DFT results

DFT (PBE) run on (001)-oriented MnP-type nickel monosilicide surface (Pnma), 11.2-Å-thick slab finished: γ_surf = 1.90 J/m2
PET-OMAD-S (machine-learned potential) run on ScAgS2 (R3m), (11-20) surface, 5.5 Å film finished: γ_surf = 0.65 J/m2
vdW-DF-cx run on (001)-oriented HfVO4 surface (P21), 9.9-Å-thick slab (remark: doubtful: it includes the strain energy of another functional's geometry) finished: γ_surf = 2.75 J/m2
PET-OMat-S (machine-learned potential) run on (10-10)-oriented L11 CoPt surface, 3.8-Å-thick slab finished: γ_surf = 1.92 J/m2
PBE+D3 run on ZnHgSTe (R3m), (11-20) surface, 6.5 Å film (remark: doubtful: it includes the strain energy of another functional's geometry) finished: γ_surf = 0.49 J/m2
DFT (r2SCAN) run on HfTi2 (C2/m), (100) surface, 9.7 Å film (remark: doubtful: it includes the strain energy of another functional's geometry) finished: γ_surf = 1.83 J/m2
PET-OMAD-S (machine-learned potential) run on Ti2CN (R-3m), (10-10) surface, 3.5 Å film finished: γ_surf = 3.02 J/m2
DFT (PBE) run on (001)-oriented Th2S3-type titanium(III) oxide surface, 8.2-Å-thick slab finished: γ_surf = 1.68 J/m2
DFT-LDA run on (010)-oriented MnP-type nickel germanide surface, 6.9-Å-thick slab finished: γ_surf = 1.85 J/m2
PBE+D3(BJ) run on low quartz (silica), (0001) surface, 11.0-Å-thick slab (remark: doubtful: it includes the strain energy of another functional's geometry) finished: γ_surf = 2.26 J/m2; vs measured: SiO2 (quartz, P3121): mean surface energy 0.78 J/m² (powder)
DFT (PBE) run on (11-20)-oriented TiMoN2 surface (P-6m2), 5.8-Å-thick slab finished: γ_surf = 2.05 J/m2
PET-OMat-S+D3(BJ) (machine-learned potential) run on Cd5Se3Te2 (Imm2), (100) surface, 4.5 Å film finished: γ_surf = 0.35 J/m2
DFT (r2SCAN) run on (11-20)-oriented Li5NCl2 surface (R-3m), 7.2-Å-thick slab finished: γ_surf = 0.51 J/m2
vdW-DF-cx run on C40 TaSi2 (P6222), (0001) surface, 10.9 Å film (remark: doubtful: it includes the strain energy of another functional's geometry) finished: γ_surf = 2.76 J/m2
DFT (PBE) run on (11-20)-oriented GeSiC surface (P3m1), 6.7-Å-thick slab finished: γ_surf = 0.82 J/m2
DFT (PBEsol) run on copper indium telluride (CuInTe2) (I-42d), (110) surface, 6.7-Å-thick slab (remark: doubtful: it includes the strain energy of another functional's geometry) finished: γ_surf = 0.41 J/m2